DFT results

r2SCAN+rVV10 predicts that YBiCo2Se5 in Pm has a computed least direct gap of 0.92 eV.
r2SCAN+U gives Al2VO4 in P4122 a computed least direct gap of 2.39 eV.
r2SCAN+U gives iron molybdenum oxide (Fe4Mo2O9) in P-1, No. 2 a computed least direct gap of 1.57 eV.
r²SCAN gives yttrium copper hafnium oxide (Y2CuHfO6) in Pc, No. 7 a computed least direct gap of 1.26 eV.